Computed values

## Au1 Ho2 Zn16 (R3m, rhombohedral), (10-11) facet
DFT (r2SCAN) results
surface energy γ: 1.2 J/m²

## Cd1 F6 U1 (Fm-3m, cubic), (210) facet
r2SCAN+rVV10 results
surface energy γ: 0.5 J/m²

## Cd2 O5 U1 (C2/c, monoclinic), (110) facet
DFT (r2SCAN) results
surface energy γ: 0.8 J/m²

## In1 Ti2 Zn2 (Cmmm, orthorhombic), (111) facet
DFT (r2SCAN) results
surface energy γ: 1.4 J/m²

## Cu15 Hg8 Re1 S8 Si8 Te24 (P1, triclinic), (11-1) facet
r2SCAN+rVV10 results
surface energy γ: 0.5 J/m²

## Zr3SbN (Cmcm), (010) surface
DFT (r2SCAN) results
surface energy γ: 1.3 J/m²

## Ti7Re(CO3)16 (P-1), (01-1) surface
DFT (r2SCAN) results
surface energy γ: 0.8 J/m²

## Nb13 Ti3 (Amm2, orthorhombic), (122) facet
DFT (r2SCAN) results
surface energy γ: 2.3 J/m²

## Al3 Ba1 Si1 (I4mm, tetragonal), (001) facet
DFT (PBEsol) results
surface energy γ: 0.8 J/m²

## Mg1 Zr2 (R-3m, rhombohedral), (10-11) facet
r2SCAN+rVV10 results
surface energy γ: 1.6 J/m²

## Co1 La4 O8 (Cmmm, orthorhombic), (112) facet
DFT (r2SCAN) results
surface energy γ: 0.8 J/m²

## Dy2 Mg1 Si2 (P4/mbm, tetragonal), (110) facet
DFT (r2SCAN) results
surface energy γ: 1.5 J/m²

## Al4 Ir1 Pr1 Si2 (P4/mmm, tetragonal), (102) facet
DFT (r2SCAN) results
surface energy γ: 1.0 J/m²

## B6 Co21 Zr2 (Fm-3m, cubic), (100) facet
DFT (r2SCAN) results
surface energy γ: 2.6 J/m²

## K2NiF4-type dicalcium silicate (I4/mmm, tetragonal), (001) facet
DFT (r2SCAN) results
surface energy γ: 0.9 J/m²

## double perovskite Ba$_{2}$ZnMoO$_{6}$, (110) facet
DFT (r2SCAN) results
surface energy γ: 0.9 J/m²

## Be1 N2 Ti4 (Cmcm, orthorhombic), (001) facet
DFT (r2SCAN) results
surface energy γ: 2.6 J/m²

## Mo1 O6 V3 (R3, rhombohedral), (10-14) facet
DFT (r2SCAN) results
surface energy γ: 1.7 J/m²

## Ag16 Cd1 Se32 Si8 Zn7 (I-4, tetragonal), (101) facet
DFT (r2SCAN) results
surface energy γ: 0.3 J/m²

## C2 La1 Li1 O6 (C2/c, monoclinic), (010) facet
DFT (r2SCAN) results
surface energy γ: 0.4 J/m²

## Mn15Ni16Ag (Fm-3m), (110) surface
DFT (r2SCAN) results
surface energy γ: 2.0 J/m²

## Mg3 S1 Se2 (Cc, monoclinic), (010) facet
DFT (r2SCAN) results
surface energy γ: 0.6 J/m²

## Cd2 Mg1 S3 (Cmc2$_{1}$, orthorhombic), (010) facet
DFT (r2SCAN) results
surface energy γ: 0.5 J/m²

## Al2 Co1 Zr6 (P-62m, hexagonal), (11-20) facet
DFT (r2SCAN) results
surface energy γ: 1.7 J/m²